Relaxed structures from a DFT study of Ir on Mg's site in MgZnO2 (Pmc21)

They can include metastable forms and reference structures, such as a clean host or a free molecule. Learned potentials proposed many of the starting structures, and made any amorphous part.

A periodic cell (IrMg15O32Zn16, charge -1), relaxed in r2SCAN with forces of up to 0.30 eV/Å left:
64
Lattice="-6.5291 5.614 5.1527 -6.5291 5.614 -5.1527 -6.5291 -5.614 5.1527" pbc="T T T"
Mg -9.775 4.671 -2.56
Mg -6.483 4.65 -2.272
O -9.716 6.571 -2.03
O -4.819 3.73 -1.857
O -8.174 3.765 -1.894
Mg -9.749 6.602 -0.053
Zn -11.311 9.373 -0.081
Mg -3.181 0.884 -0.043
Mg -9.773 0.976 -0.023
Mg -6.47 0.97 -0.046
Zn -11.442 3.779 0.003
Zn -8.186 3.73 0.104
Zn -4.829 3.732 0.114
O -11.37 7.499 0.539
O -8.101 1.827 0.561
O -4.821 1.825 0.577
O -11.232 2.003 0.636
O -6.505 4.704 0.636
O -13.045 4.794 0.593
O -9.786 4.767 0.571
O -12.825 9.966 0.994
Mg -6.516 -0.914 2.541
Zn -8.191 1.814 2.543
Zn -14.584 1.855 2.459
Zn -11.441 1.871 2.529
Mg -9.844 4.661 2.525
Zn -11.423 7.535 2.534
Zn -14.686 7.551 2.542
Mg -9.816 -0.925 2.562
Zn -4.863 1.852 2.55
Mg -16.289 4.681 2.564
Mg -13.055 4.694 2.553
Mg -6.581 4.694 2.653
O -8.234 3.693 3.021
O -8.161 -1.782 3.114
O -14.669 3.737 3.119
O -4.879 3.762 3.099
O -9.836 6.527 3.142
O -13.057 6.573 3.135
O -4.902 -1.8 3.17
O -9.815 0.914 3.216
O -6.508 0.947 3.169
O -11.458 3.768 3.176
O -16.304 6.552 3.157
O -13.037 0.951 3.286
Zn -8.089 -1.799 5.087
Mg -6.523 1.049 5.14
Zn -14.659 3.755 5.116
Zn -8.233 3.844 5.052
Ir -6.805 -5.311 5.159
Mg -13.054 0.984 5.244
Mg -9.799 0.99 5.18
Zn -11.464 3.711 5.155
O -8.093 -3.692 5.586
O -8.175 1.951 5.702
O -16.264 4.717 5.736
O -13.064 4.724 5.726
O -9.726 -0.89 5.768
O -14.689 1.9 5.757
O -11.429 1.86 5.833
O -9.901 4.666 5.794
Zn -14.776 1.939 7.747
Zn -11.444 1.909 7.848
O -13.146 1.035 8.341

A periodic cell (IrMg39O80Zn40, charge -1), relaxed in r2SCAN:
160
Lattice="13.0582 0 0 6.5291 5.614 -10.3053 6.5291 11.228 5.1527" pbc="T T T"
Zn 18.055 7.425 -7.83
Zn 8.146 7.461 -7.757
Zn 14.74 7.461 -7.754
Mg 16.327 4.641 -7.706
Mg 9.802 4.657 -7.699
Mg 13.073 4.657 -7.708
Zn 11.419 7.468 -7.738
Mg 9.78 10.238 -7.742
Mg 13.067 10.245 -7.725
Mg 16.345 10.238 -7.744
Mg 19.598 10.256 -7.737
Mg 6.58 4.634 -7.42
O 16.387 6.533 -7.151
O 17.974 9.314 -7.174
O 9.809 6.522 -7.091
O 13.086 6.541 -7.14
O 14.707 9.347 -7.149
O 11.425 9.356 -7.14
O 21.213 9.364 -7.105
O 13.059 12.118 -7.127
O 16.328 12.117 -7.138
O 19.575 12.127 -7.118
O 22.828 12.107 -7.125
O 6.555 6.547 -7.005
Mg 13.064 6.59 -5.17
Mg 16.341 6.581 -5.171
Zn 17.965 9.324 -5.18
Zn 14.687 9.368 -5.154
Mg 16.347 12.144 -5.16
Mg 13.052 12.226 -5.152
Mg 22.847 12.185 -5.155
Zn 14.827 14.938 -5.192
Zn 21.166 14.921 -5.158
Zn 24.415 15.04 -5.223
Zn 4.867 3.736 -5.076
Zn 14.686 3.735 -5.104
Zn 11.424 3.768 -5.134
Mg 6.543 6.601 -5.055
Mg 9.798 6.594 -5.135
Zn 8.165 9.363 -5.138
Zn 11.417 9.374 -5.149
Mg 19.582 12.149 -5.148
Zn 17.979 14.951 -5.138
Zn 8.21 3.735 -5.04
O 13.059 4.725 -4.554
O 11.439 7.494 -4.559
O 14.701 7.481 -4.581
O 13.056 10.336 -4.562
O 16.342 10.282 -4.55
O 11.403 13.134 -4.592
O 14.734 13.054 -4.578
O 17.964 13.065 -4.554
O 6.533 4.697 -4.536
O 9.813 4.736 -4.5
O 16.31 4.723 -4.522
O 8.183 7.496 -4.502
O 17.95 7.476 -4.517
O 9.795 10.321 -4.519
O 19.573 10.29 -4.526
O 21.2 13.046 -4.545
O 16.387 15.914 -4.518
O 19.579 15.909 -4.524
O 22.727 15.861 -4.502
O 13.297 15.552 -4.153
Zn 11.337 1.927 -2.556
Mg 6.521 4.654 -2.557
Mg 13.058 4.692 -2.587
Mg 16.317 4.681 -2.552
Zn 11.424 7.505 -2.573
Zn 14.69 7.496 -2.591
Mg 13.052 10.302 -2.59
Mg 16.331 10.271 -2.571
Mg 19.578 10.285 -2.554
Zn 11.418 13.138 -2.604
Zn 14.699 13.123 -2.59
Zn 17.961 13.098 -2.556
Zn 21.218 13.101 -2.554
Zn 4.88 1.861 -2.534
Zn 8.136 1.859 -2.544
Mg 9.778 4.707 -2.542
Zn 8.163 7.519 -2.519
Zn 17.951 7.504 -2.53
Mg 9.785 10.297 -2.546
Zn 14.654 1.886 -2.448
O 4.888 3.756 -1.98
O 8.159 3.757 -1.99
O 11.414 3.818 -2.019
O 14.681 3.799 -1.985
O 6.533 6.529 -1.971
O 13.057 6.562 -1.975
O 16.313 6.554 -1.966
O 11.426 9.39 -1.989
O 14.679 9.383 -2.011
O 16.325 12.142 -1.976
O 13.051 12.174 -1.988
O 17.972 14.979 -1.97
O 9.796 6.57 -1.939
O 8.15 9.399 -1.942
O 17.959 9.381 -1.946
O 19.589 12.149 -1.927
O 9.799 12.168 -1.943
O 11.41 14.974 -1.899
O 21.22 14.973 -1.939
O 14.775 14.938 -1.849
Ir 12.758 0.274 0.027
Mg 3.27 0.947 0.025
Mg 6.572 0.935 0.022
Mg 9.874 0.854 -0.029
Zn 4.89 3.735 0.022
Zn 8.191 3.717 0.007
Zn 11.488 3.777 -0.046
Zn 14.691 3.75 0.009
Mg 6.537 6.547 0.004
Mg 9.802 6.578 0.028
Mg 13.062 6.601 -0.006
Mg 16.317 6.59 0.001
Zn 11.414 9.377 -0.002
Zn 14.677 9.378 -0.023
Mg 9.772 12.203 0.036
Mg 13.042 12.2 -0.011
Mg 16.308 12.195 -0.003
Zn 8.122 9.382 0.056
Zn 17.965 9.371 0.058
Mg 19.572 12.202 0.053
O 11.483 1.893 0.455
O 4.944 1.849 0.583
O 8.236 1.829 0.563
O 3.293 4.736 0.6
O 6.555 4.675 0.604
O 9.822 4.692 0.59
O 13.074 4.748 0.605
O 8.158 7.476 0.587
O 11.43 7.497 0.595
O 14.689 7.503 0.584
O 17.968 7.462 0.559
O 9.784 10.319 0.607
O 13.046 10.327 0.595
O 16.301 10.321 0.576
O 11.417 13.08 0.628
O 14.673 13.071 0.621
O 17.927 13.112 0.598
O 1.804 1.978 0.655
O 19.573 10.343 0.691
O 21.201 13.093 0.671
Mg 16.274 10.25 2.542
Zn 4.883 7.414 2.552
Zn 8.154 7.461 2.575
Zn 11.426 7.48 2.583
Zn 14.682 7.462 2.573
Mg 9.778 10.276 2.574
Mg 13.032 10.272 2.568
Mg 19.516 10.304 2.697
O 8.151 9.349 3.144
O 17.872 9.279 3.056
O 14.646 9.344 3.154
O 11.406 9.361 3.169
O 9.775 12.136 3.198
O 13.039 12.131 3.203
O 16.281 12.117 3.154
O 19.481 12.261 3.232

A periodic cell (IrMg39O80Zn40, atomic moments summing to 2.7 μB), relaxed in r2SCAN:
160
Lattice="13.0582 0 0 6.5291 5.614 -10.3053 6.5291 11.228 5.1527" pbc="T T T"
Mg 6.533 4.68 -7.734
Mg 9.792 4.654 -7.722
Mg 13.053 4.655 -7.723
Mg 16.326 4.658 -7.716
Zn 8.137 7.468 -7.723
Zn 11.413 7.476 -7.722
Zn 14.681 7.474 -7.713
Mg 9.782 10.255 -7.72
Mg 13.055 10.257 -7.722
Mg 16.325 10.261 -7.71
Mg 19.586 10.272 -7.706
Zn 17.95 7.482 -7.567
O 6.529 6.526 -7.07
O 9.781 6.526 -7.121
O 13.045 6.526 -7.118
O 16.299 6.518 -7.08
O 11.42 9.358 -7.137
O 14.689 9.358 -7.131
O 17.957 9.384 -7.089
O 21.209 9.353 -7.127
O 13.061 12.131 -7.125
O 16.336 12.131 -7.108
O 19.591 12.143 -7.106
O 22.842 12.129 -7.116
Zn 4.911 3.751 -5.15
Zn 14.703 3.759 -5.165
Mg 9.791 6.569 -5.15
Zn 14.698 14.965 -5.151
Zn 24.47 14.98 -5.163
Zn 8.167 3.748 -5.148
Zn 11.43 3.742 -5.14
Mg 6.537 6.56 -5.104
Mg 13.052 6.566 -5.147
Mg 16.31 6.565 -5.115
Zn 8.153 9.355 -5.137
Zn 11.422 9.356 -5.146
Zn 14.684 9.357 -5.14
Zn 17.955 9.37 -5.103
Mg 13.059 12.185 -5.15
Mg 16.326 12.178 -5.136
Mg 19.589 12.178 -5.135
Mg 22.849 12.18 -5.14
Zn 17.953 14.963 -5.137
Zn 21.212 14.962 -5.132
O 11.422 7.473 -4.559
O 17.952 7.472 -4.553
O 11.425 13.09 -4.57
O 14.694 13.081 -4.553
O 6.539 4.687 -4.521
O 9.799 4.697 -4.54
O 13.065 4.693 -4.542
O 16.334 4.693 -4.532
O 8.167 7.474 -4.545
O 14.677 7.476 -4.549
O 9.792 10.305 -4.549
O 13.052 10.311 -4.544
O 16.311 10.309 -4.527
O 19.592 10.313 -4.513
O 17.958 13.082 -4.545
O 21.218 13.083 -4.546
O 13.059 15.871 -4.547
O 16.323 15.915 -4.541
O 19.582 15.921 -4.541
O 22.842 15.917 -4.533
Zn 4.92 1.871 -2.572
Zn 8.163 1.869 -2.564
Zn 11.417 1.871 -2.552
Zn 14.819 1.923 -2.637
Mg 6.536 4.651 -2.553
Mg 9.792 4.664 -2.57
Mg 13.063 4.659 -2.573
Mg 16.338 4.672 -2.564
Zn 8.166 7.487 -2.561
Zn 11.423 7.486 -2.572
Zn 14.68 7.491 -2.563
Zn 17.955 7.488 -2.559
Mg 9.802 10.271 -2.581
Mg 13.057 10.277 -2.572
Mg 16.317 10.277 -2.558
Zn 11.444 13.109 -2.581
Zn 14.699 13.101 -2.563
Zn 17.969 13.094 -2.554
Zn 21.222 13.093 -2.551
Mg 19.592 10.281 -2.537
O 8.171 3.749 -1.973
O 4.9 3.751 -1.976
O 11.427 3.759 -1.973
O 14.703 3.766 -1.99
O 6.53 6.53 -1.967
O 9.796 6.53 -1.961
O 13.053 6.528 -1.961
O 16.318 6.539 -1.964
O 8.175 9.367 -1.984
O 11.43 9.366 -1.98
O 14.685 9.37 -1.974
O 17.949 9.368 -1.984
O 9.814 12.143 -1.989
O 13.065 12.147 -1.966
O 16.329 12.149 -1.956
O 11.435 14.99 -1.984
O 14.685 14.986 -1.982
O 17.952 14.98 -1.975
O 21.219 14.986 -1.994
O 19.593 12.151 -1.932
Ir 12.795 1.083 -0.278
Mg 3.243 0.939 0.004
Mg 9.762 0.938 0.02
Mg 6.51 0.951 0.011
Zn 4.89 3.74 0.014
Zn 8.167 3.74 0.016
Zn 14.673 3.745 0.001
Zn 11.43 3.793 0.018
Mg 6.53 6.56 0.008
Mg 9.797 6.573 0.01
Mg 13.059 6.58 0.011
Mg 16.315 6.562 0.011
Zn 8.184 9.348 0
Zn 17.945 9.343 0.004
Zn 11.438 9.357 0.01
Zn 14.694 9.359 0.015
Mg 9.828 12.177 -0.024
Mg 13.074 12.184 0.005
Mg 16.334 12.185 0.015
Mg 19.606 12.177 0.058
O 21.268 13.102 0.539
O 1.635 1.878 0.603
O 4.876 1.855 0.595
O 8.139 1.856 0.602
O 3.256 4.691 0.61
O 6.528 4.687 0.609
O 9.786 4.708 0.622
O 13.06 4.713 0.626
O 8.163 7.466 0.592
O 11.427 7.477 0.603
O 14.691 7.478 0.601
O 17.951 7.459 0.59
O 9.804 10.312 0.607
O 13.064 10.313 0.617
O 16.326 10.311 0.616
O 19.593 10.271 0.57
O 11.444 13.093 0.59
O 14.702 13.093 0.599
O 17.961 13.092 0.618
O 11.267 1.961 0.776
Mg 6.549 10.163 2.533
Zn 4.888 7.448 2.579
Zn 8.178 7.447 2.581
Zn 11.432 7.48 2.594
Zn 14.69 7.481 2.593
Mg 9.801 10.264 2.58
Mg 13.062 10.27 2.591
Mg 16.326 10.263 2.587
O 19.738 12.075 2.874
O 8.186 9.327 3.166
O 17.953 9.337 3.151
O 11.432 9.361 3.177
O 14.694 9.363 3.18
O 9.83 12.135 3.188
O 13.069 12.142 3.192
O 16.321 12.138 3.196

A periodic cell (IrMg39O80Zn40, atomic moments summing to 2.7 μB), relaxed in r2SCAN with forces of up to 0.10 eV/Å left:
160
Lattice="13.0582 0 0 6.5291 5.614 -10.3053 6.5291 11.228 5.1527" pbc="T T T"
Mg 9.792 4.658 -7.712
Mg 13.059 4.665 -7.73
Mg 16.325 4.66 -7.714
Zn 8.142 7.479 -7.708
Zn 11.418 7.483 -7.73
Zn 14.697 7.485 -7.732
Zn 17.982 7.479 -7.704
Mg 9.787 10.266 -7.726
Mg 13.057 10.265 -7.729
Mg 16.327 10.265 -7.724
Mg 19.586 10.277 -7.725
Mg 6.531 4.639 -7.573
O 6.532 6.527 -7.067
O 9.79 6.531 -7.117
O 13.058 6.538 -7.13
O 16.327 6.534 -7.118
O 11.422 9.365 -7.14
O 14.691 9.366 -7.14
O 17.961 9.369 -7.128
O 21.212 9.369 -7.129
O 13.056 12.138 -7.124
O 16.325 12.14 -7.12
O 19.585 12.147 -7.113
O 22.846 12.141 -7.121
Zn 11.425 3.765 -5.165
Zn 14.697 3.765 -5.165
Mg 13.057 6.576 -5.156
Zn 4.877 3.733 -5.107
Zn 8.181 3.731 -5.105
Mg 6.528 6.577 -5.102
Mg 9.789 6.577 -5.146
Mg 16.324 6.579 -5.147
Zn 8.15 9.36 -5.142
Zn 11.421 9.357 -5.148
Zn 14.684 9.358 -5.148
Zn 17.955 9.359 -5.141
Mg 13.058 12.176 -5.15
Mg 16.332 12.169 -5.145
Mg 19.587 12.183 -5.142
Mg 22.842 12.17 -5.146
Zn 14.731 14.941 -5.146
Zn 24.446 14.943 -5.145
Zn 17.959 14.966 -5.135
Zn 21.214 14.965 -5.138
O 13.06 4.703 -4.553
O 11.425 7.476 -4.562
O 14.688 7.476 -4.562
O 11.417 13.064 -4.559
O 14.7 13.063 -4.559
O 17.956 13.085 -4.552
O 21.218 13.085 -4.553
O 6.53 4.688 -4.544
O 9.8 4.71 -4.53
O 16.318 4.712 -4.529
O 8.164 7.482 -4.546
O 17.95 7.481 -4.546
O 9.789 10.302 -4.547
O 13.054 10.306 -4.544
O 16.319 10.301 -4.546
O 19.583 10.315 -4.53
O 16.328 15.917 -4.532
O 19.587 15.923 -4.546
O 22.846 15.915 -4.533
O 13.06 15.696 -4.36
Zn 4.904 1.865 -2.558
Zn 8.154 1.865 -2.554
Zn 11.344 1.926 -2.622
Zn 14.773 1.928 -2.622
Mg 6.529 4.656 -2.566
Mg 9.789 4.683 -2.561
Mg 13.057 4.666 -2.581
Mg 16.326 4.685 -2.56
Zn 8.16 7.496 -2.561
Zn 11.422 7.492 -2.574
Zn 14.683 7.492 -2.573
Zn 17.949 7.496 -2.561
Mg 9.794 10.269 -2.578
Mg 13.057 10.276 -2.572
Mg 16.321 10.268 -2.577
Mg 19.586 10.286 -2.554
Zn 11.432 13.098 -2.568
Zn 14.696 13.096 -2.568
Zn 17.964 13.097 -2.557
Zn 21.223 13.098 -2.558
O 4.892 3.754 -1.988
O 8.165 3.754 -1.987
O 11.419 3.775 -1.984
O 14.695 3.777 -1.985
O 6.526 6.533 -1.974
O 9.791 6.548 -1.957
O 13.053 6.537 -1.972
O 16.317 6.55 -1.957
O 8.162 9.374 -1.981
O 11.426 9.372 -1.981
O 14.687 9.372 -1.981
O 17.953 9.374 -1.98
O 9.8 12.138 -1.98
O 13.062 12.147 -1.963
O 16.326 12.138 -1.979
O 19.592 12.154 -1.951
O 17.959 14.988 -1.994
O 21.217 14.989 -1.994
O 11.402 14.965 -1.936
O 14.715 14.962 -1.935
Ir 13.059 0.663 -0.198
Mg 3.247 0.943 0.004
Mg 9.813 0.941 0.006
Mg 6.529 0.954 0.012
Zn 4.895 3.743 0.006
Zn 8.171 3.742 0.007
Zn 11.44 3.755 0.006
Zn 14.68 3.758 0.003
Mg 6.53 6.566 0.002
Mg 9.796 6.576 0.014
Mg 13.057 6.583 0
Mg 16.32 6.576 0.013
Zn 8.168 9.358 0.004
Zn 11.431 9.36 0.009
Zn 14.694 9.36 0.009
Zn 17.956 9.357 0.006
Mg 9.808 12.175 -0.014
Mg 13.061 12.18 0.01
Mg 16.314 12.175 -0.013
Mg 19.59 12.199 0.031
O 17.93 13.108 0.548
O 21.25 13.108 0.548
O 1.664 1.902 0.622
O 4.889 1.856 0.584
O 8.17 1.854 0.583
O 11.396 1.9 0.626
O 3.267 4.702 0.606
O 6.532 4.692 0.602
O 9.795 4.702 0.608
O 13.06 4.717 0.609
O 8.159 7.475 0.594
O 11.427 7.481 0.599
O 14.689 7.481 0.598
O 17.958 7.475 0.593
O 9.795 10.31 0.611
O 13.061 10.309 0.616
O 16.327 10.31 0.612
O 19.591 10.307 0.592
O 11.429 13.077 0.607
O 14.692 13.075 0.61
Zn 4.893 7.471 2.581
Zn 8.162 7.469 2.582
Zn 11.426 7.486 2.588
Zn 14.685 7.485 2.587
Mg 6.529 10.265 2.555
Mg 9.79 10.27 2.581
Mg 13.057 10.269 2.589
Mg 16.325 10.27 2.582
O 19.587 12.239 2.902
O 8.156 9.358 3.171
O 11.421 9.368 3.177
O 14.694 9.368 3.176
O 17.96 9.359 3.171
O 9.796 12.143 3.184
O 13.057 12.14 3.194
O 16.32 12.142 3.186

A periodic cell (IrMg15O32Zn16, atomic moments summing to 2.7 μB), relaxed in r2SCAN with forces of up to 0.13 eV/Å left:
64
Lattice="-6.5291 5.614 5.1527 -6.5291 5.614 -5.1527 -6.5291 -5.614 5.1527" pbc="T T T"
Mg -6.511 4.67 -2.552
Mg -9.77 4.652 -2.541
O -4.886 3.746 -1.959
O -8.136 3.752 -1.955
O -9.786 6.512 -1.918
Mg -9.69 0.898 -0.009
Mg -6.508 0.938 0.021
Mg -3.33 0.903 -0.006
Zn -8.135 3.727 0.037
Zn -4.886 3.738 0.033
Zn -11.401 3.773 0.011
Mg -13.042 6.573 0.02
Mg -9.779 6.563 0.047
Zn -11.393 9.348 0.022
Ir -13.035 1.231 0.202
O -8.114 1.843 0.615
O -4.905 1.851 0.615
O -13.041 4.698 0.631
O -9.764 4.694 0.624
O -11.412 7.466 0.615
O -13.039 10.239 0.633
O -11.164 1.919 0.686
O -6.512 4.667 0.664
Mg -9.782 -0.965 2.609
Mg -6.511 -0.971 2.601
Zn -8.145 1.847 2.6
Zn -4.877 1.848 2.601
Mg -16.304 4.635 2.59
Mg -13.039 4.647 2.603
Mg -9.778 4.633 2.586
Mg -6.511 4.627 2.644
Zn -14.66 7.493 2.597
Zn -11.424 7.482 2.593
Zn -11.393 1.845 2.683
Zn -14.68 1.851 2.68
O -8.149 -1.868 3.189
O -4.874 -1.87 3.188
O -9.76 0.893 3.237
O -6.51 0.899 3.206
O -14.668 3.747 3.199
O -11.411 3.743 3.198
O -8.157 3.727 3.189
O -4.866 3.728 3.193
O -16.286 6.512 3.187
O -13.043 6.518 3.205
O -9.798 6.507 3.188
O -13.039 0.909 3.276
Zn -8.153 -1.838 5.164
Mg -9.769 0.95 5.202
Zn -14.657 3.721 5.188
Zn -11.408 3.722 5.186
Zn -8.158 3.743 5.169
Mg -13.04 0.929 5.251
O -8.378 -3.694 5.834
O -9.786 -0.918 5.781
O -14.68 1.853 5.777
O -11.399 1.853 5.773
O -8.139 1.86 5.768
O -16.29 4.671 5.789
O -13.034 4.685 5.783
O -9.785 4.677 5.792
Zn -14.694 1.859 7.773
Zn -11.394 1.86 7.768
O -13.042 0.911 8.257

A periodic cell (IrMg39O80Zn40, charge +2, atomic moments summing to 0.9 μB), relaxed in r2SCAN with forces of up to 0.12 eV/Å left:
160
Lattice="13.0582 0 0 6.5291 5.614 -10.3053 6.5291 11.228 5.1527" pbc="T T T"
Mg 6.551 4.566 -7.717
Mg 9.836 4.625 -7.715
Mg 13.067 4.64 -7.71
Mg 16.306 4.639 -7.715
Zn 8.29 7.526 -7.652
Zn 11.443 7.494 -7.729
Zn 14.639 7.501 -7.726
Mg 9.811 10.301 -7.729
Mg 13.05 10.287 -7.727
Mg 16.285 10.321 -7.731
Mg 19.586 10.29 -7.714
O 19.54 6.569 -7.604
Zn 17.77 7.578 -7.619
O 21.226 9.378 -7.159
O 9.819 6.5 -7.112
O 13.044 6.517 -7.122
O 16.267 6.511 -7.107
O 11.42 9.367 -7.141
O 14.684 9.374 -7.14
O 17.931 9.421 -7.141
O 13.06 12.156 -7.116
O 16.311 12.175 -7.113
O 19.596 12.155 -7.132
O 22.87 12.159 -7.115
Zn 4.876 3.724 -5.168
Zn 8.184 3.726 -5.163
Mg 6.515 6.581 -5.203
Mg 19.605 12.186 -5.159
Zn 14.86 14.893 -5.208
Zn 18.016 14.94 -5.156
Zn 24.423 14.934 -5.185
Zn 11.439 3.719 -5.128
Zn 14.677 3.713 -5.132
Mg 16.282 6.546 -5.127
Mg 9.818 6.55 -5.135
Mg 13.051 6.561 -5.149
Zn 8.18 9.38 -5.143
Zn 11.429 9.356 -5.144
Zn 14.679 9.356 -5.143
Zn 17.939 9.389 -5.13
Mg 9.812 12.181 -5.143
Mg 13.069 12.178 -5.147
Mg 16.335 12.166 -5.142
Zn 21.222 14.962 -5.145
O 6.527 4.717 -4.651
O 8.147 7.463 -4.655
O 9.8 4.679 -4.556
O 16.315 4.671 -4.551
O 11.428 7.475 -4.561
O 14.673 7.475 -4.558
O 17.949 7.468 -4.649
O 19.593 10.307 -4.569
O 11.447 13.108 -4.551
O 14.701 13.082 -4.552
O 17.969 13.071 -4.56
O 21.237 13.087 -4.561
O 13.187 15.906 -4.583
O 13.062 4.688 -4.544
O 9.798 10.311 -4.536
O 13.054 10.312 -4.546
O 16.313 10.303 -4.529
O 16.381 15.897 -4.531
O 19.612 15.931 -4.534
O 22.878 15.941 -4.537
Zn 4.904 1.864 -2.593
Zn 8.13 1.873 -2.597
Mg 16.319 4.643 -2.583
Mg 6.519 4.659 -2.643
Mg 9.774 4.663 -2.593
Mg 13.057 4.661 -2.585
Zn 8.151 7.484 -2.621
Zn 11.432 7.485 -2.572
Zn 14.676 7.484 -2.57
Zn 17.951 7.479 -2.612
Mg 9.793 10.264 -2.554
Mg 13.06 10.262 -2.575
Mg 16.324 10.262 -2.551
Mg 19.588 10.262 -2.594
Zn 11.421 13.069 -2.555
Zn 14.71 13.066 -2.559
Zn 17.969 13.077 -2.572
Zn 21.22 13.078 -2.573
Zn 11.392 1.88 -2.528
Zn 14.679 1.851 -2.509
O 4.901 3.747 -2.01
O 14.679 3.735 -1.97
O 8.142 3.756 -2.014
O 11.415 3.766 -1.991
O 6.524 6.524 -2.028
O 9.777 6.536 -2.004
O 13.054 6.516 -1.955
O 16.325 6.521 -2.001
O 17.967 9.347 -1.994
O 8.151 9.35 -1.997
O 11.429 9.36 -1.986
O 14.689 9.358 -1.981
O 9.79 12.141 -1.954
O 13.064 12.14 -1.978
O 16.34 12.137 -1.953
O 19.595 12.122 -1.966
O 17.979 14.948 -1.96
O 11.427 14.978 -2.013
O 14.719 14.969 -1.999
O 21.221 14.953 -1.966
O 13.005 0.955 -1.647
Mg 3.35 0.875 -0.051
Mg 9.677 0.927 -0.05
Mg 6.514 0.956 0.003
Zn 4.908 3.748 -0.016
Zn 8.128 3.762 -0.021
Zn 14.701 3.792 -0.017
Zn 11.382 3.9 -0.046
Mg 6.523 6.571 -0.043
Mg 9.769 6.609 -0.028
Mg 13.064 6.575 0.014
Mg 16.333 6.575 -0.022
Zn 14.696 9.349 0.005
Zn 8.132 9.37 0.005
Zn 11.437 9.351 0
Zn 17.98 9.361 0.008
Mg 9.776 12.178 0.02
Mg 13.058 12.165 -0.007
Mg 16.335 12.177 0.019
Mg 19.583 12.174 -0.007
Ir 12.954 1.008 0.419
O 1.701 1.767 0.587
O 4.885 1.868 0.586
O 8.129 1.885 0.59
O 11.265 1.947 0.591
O 3.257 4.684 0.598
O 6.514 4.711 0.602
O 9.757 4.73 0.598
O 13.059 4.662 0.612
O 8.137 7.486 0.574
O 11.419 7.46 0.585
O 14.703 7.46 0.592
O 17.961 7.474 0.578
O 9.79 10.296 0.576
O 13.065 10.3 0.607
O 16.335 10.299 0.592
O 11.425 13.081 0.576
O 14.688 13.083 0.576
O 19.585 10.339 0.685
O 17.975 13.068 0.657
O 21.191 13.063 0.667
Mg 9.818 10.252 2.533
Zn 4.913 7.485 2.562
Zn 8.147 7.485 2.556
Zn 11.424 7.483 2.575
Zn 14.708 7.488 2.582
Mg 13.07 10.264 2.574
Mg 16.322 10.261 2.552
Mg 6.537 10.301 2.664
O 8.181 9.379 3.156
O 11.438 9.364 3.168
O 14.704 9.368 3.178
O 17.961 9.38 3.175
O 9.791 12.12 3.156
O 13.049 12.136 3.185
O 16.299 12.135 3.161

A periodic cell (IrMg15O32Zn16, charge +3), relaxed in HSE06 with forces of up to 0.25 eV/Å left:
64
Lattice="-6.5291 5.614 5.1527 -6.5291 5.614 -5.1527 -6.5291 -5.614 5.1527" pbc="T T T"
Mg -9.787 4.659 -2.558
Mg -6.528 4.544 -2.549
O -8.164 3.756 -1.96
O -4.892 3.756 -1.96
O -9.796 6.526 -1.929
Mg -9.706 0.912 -0.057
Mg -3.35 0.912 -0.057
Zn -11.434 3.915 -0.074
Zn -11.238 9.249 -0.082
Mg -6.528 0.981 0.008
Zn -8.153 3.74 0.032
Zn -4.904 3.74 0.032
Mg -13.057 6.587 0.028
Mg -9.787 6.553 0.059
Ir -13.057 0.927 0.38
O -11.463 1.832 0.534
O -13.057 10.328 0.534
O -8.173 1.867 0.607
O -4.884 1.867 0.607
O -13.057 4.686 0.636
O -9.805 4.668 0.609
O -6.528 4.729 0.646
O -11.423 7.479 0.617
O -13.057 0.929 2.504
Mg -9.799 -0.955 2.594
Mg -6.528 -0.932 2.555
Zn -8.137 1.846 2.583
Zn -4.919 1.846 2.583
Mg -13.057 4.676 2.62
Mg -9.799 4.658 2.569
Zn -14.684 7.485 2.604
Zn -11.43 7.484 2.604
Zn -14.806 1.929 2.693
Zn -11.309 1.929 2.693
Mg -6.528 4.65 2.655
O -8.149 -1.861 3.154
O -4.908 -1.861 3.154
O -9.789 0.912 3.224
O -6.528 0.912 3.213
O -8.174 3.743 3.156
O -4.882 3.743 3.156
O -14.689 3.754 3.2
O -11.425 3.755 3.2
O -16.329 6.526 3.158
O -13.057 6.548 3.192
O -9.785 6.526 3.158
Zn -8.152 -1.699 5.079
Zn -8.348 3.635 5.07
Mg -9.798 0.939 5.212
Zn -14.668 3.761 5.202
Zn -11.447 3.761 5.202
Mg -13.057 0.96 5.289
O -8.122 -3.782 5.687
O -9.781 -0.946 5.762
O -14.67 1.858 5.777
O -11.445 1.858 5.777
O -8.162 1.866 5.77
O -16.328 4.708 5.774
O -13.057 4.719 5.751
O -9.787 4.708 5.774
Mg -9.786 -0.956 7.722
Zn -14.699 1.877 7.792
Zn -11.416 1.877 7.792
O -13.057 0.915 8.647
